Calculated properties

Compound; Symmetry; Case; Method; Remark; Specific surface energy [J/m²]; experiment
Sr2TiSnO6; I4/m, No. 87; (100) surface, 11.3 Å thick film; DFT (PBE); -; 0.96; -
FeSb2; Pnnm, No. 58; (010) surface, 6.5 Å thick film; DFT (PBE); -; 0.93; -
vacancy-ordered double perovskite Cs2PtBr6; -; (110) surface, 15.0 Å thick film; DFT (PBEsol); -; 0.11; -
α-Ta2C; -; (11-20) surface, 4.6 Å thick film; MACE-MPA-0 (machine-learned potential); -; 3.05; -
MoSi3C4; P3m1; (11-20) surface, 4.6 Å film; DFT (r2SCAN); doubtful: it includes the strain energy of another functional's geometry; 2.51; -
Ta2VN3; P-62m, No. 189; (10-11) surface, 4.8 Å thick film; DFT (LDA); doubtful: it includes the strain energy of another functional's geometry; 2.76; -
MoB-type WB; -; (110) surface, 6.6 Å thick film; rev-vdW-DF2; doubtful: it includes the strain energy of another functional's geometry; 2.66; -
MnP-type NiSi; Pnma; (100) surface, 10.3 Å film; DFT (LDA); doubtful: it includes the strain energy of another functional's geometry; 2.57; -
karrooite (MgTi2O5); Cmcm; (001) surface, 5.1 Å film; PET-OMat-S+D3(BJ) (machine-learned potential); -; 1.46; -
W2MoSiGe5; C2; (001) surface, 13.5 Å film; DFT (PBE); doubtful: it includes the strain energy of another functional's geometry; 1.13; -
Te2GeO6; P21/c, No. 14; (010) surface, 10.3 Å thick film; DFT (r2SCAN); doubtful: it includes the strain energy of another functional's geometry; 0.96; -
layered LiMoO2; R-3m; (11-20) surface, 8.3 Å film; DFT (PBEsol); -; 1.82; -
orthorhombic PtSi; Pnma, No. 62; (010) surface, 7.2 Å thick film; revPBE; doubtful: it includes the strain energy of another functional's geometry; 1.31; -
hcp Ru; P63/mmc, No. 194; (10-10) surface, 18.8 Å thick film; LDA (VWN); doubtful: it includes the strain energy of another functional's geometry; 3.60; -
CsCl-type CsH; Pm-3m; (110) surface, 8.2 Å film; PET-OMat-S (machine-learned potential); -; 0.14; -
WRuO4; P-421m; (100) surface, 7.1 Å film; PET-OMat-S (machine-learned potential); -; 1.54; -
ordered PtGe0.5Si0.5; Pmma, No. 51; (100) surface, 7.5 Å thick film; DFT (PBE); -; 0.61; -
alpha′-CoFe; -; (110) surface, 7.9 Å thick film; DFT (LDA); doubtful: it includes the strain energy of another functional's geometry; 3.07; -
TiTaSi4; F222; (110) surface, 6.2 Å film; DFT (PBEsol); -; 2.74; -
NbMo; Cmmm; (100) surface, 9.6 Å film; AM05; doubtful: it includes the strain energy of another functional's geometry; 3.51; -
ordered Ga0.25Al0.75P0.25As0.75; Cm, No. 8; (010) surface, 4.0 Å thick film; DFT (r2SCAN); doubtful: it includes the strain energy of another functional's geometry; 0.68; -
Sc5AlN6; P31m, No. 157; (10-10) surface, 5.4 Å thick film; DFT (PBE); doubtful: it includes the strain energy of another functional's geometry; 1.39; -
Ga2CO; P3m1, No. 156; (11-20) surface, 6.6 Å thick film; DFT (PBEsol); -; 1.20; -
alpha-quartz SiO2; -; (0001) surface, 12.7 Å thick film; DFT (r2SCAN); -; 2.57; SiO2 (quartz, P3121): mean surface energy = 0.78 J/m² (powder)